* α-cristobalite SiO2(101) with 4.9 single silanols per nm², band of the Si-O stretch of O bonded to B and Si (mixed with the B-O stretch of O bonded to B and Si; the lower in wavenumber of 2 such; one mode per cell) at the reacting site after the step B-O-H* + Hf(NMe2)4 → B-O-Hf(NMe2)3* + HNMe2 (earlier: BCl3 binds at O-H and loses Cl as HCl, then H2O replaces the grafted group's Cl with OH, releasing HCl (twice)), 1.6 nm² cell: rev-vdW-DF2 (remark: such values missed their lab check in r2SCAN+rVV10; the product may have lower forms) harmonic frequency 780 cm^-1